formula	system	method	remark	per-bond log10 TST rate (rate in s⁻¹) for 1 M etchant at T = 80 °C	per-bond log10 TST rate (rate in s⁻¹) for 1 M etchant at T = 160 °C
Si(OSiH3)2(CH3)-OSiH3 + H2O reaction (aqueous, H3PO4-assisted, Si-O cleavage, low-k OSG cluster model)	associative pathway, 3 additional explicit waters, etchant concentration 1 mol/L	PBE0-D3(BJ)/SMD//B3LYP-D4	this method missed its lab check; the change with temperature is unreliable	-4.6	-3.3